DFT results

Compound, Space group, Theory, Remark, Enthalpy of formation [eV atom⁻¹]
ordered Ir2Ge0.5Si0.5, #187, r2SCAN meta-GGA, doubtful: it includes the strain energy of another functional's geometry, -0.1
In2B2P3Sb, #35, PET-OMAD-S (machine-learned potential), -, 0.1
Cu5In3, #187, DFT (PBEsol), -, 0.1
Pb2SnTiO6, #99, DFT (PBE), -, -1.9